PBE+D3 predicts that the (010) ZnHg2Te3 surface (space group Imm2) (6.9 Å thick layer) has a surface energy γ of 0.38 J m-2.
DFT (PBE) gives the (100) surface of SnCO4 (space group I-4) (7.3 Å film) a surface energy γ of 0.49 J m-2.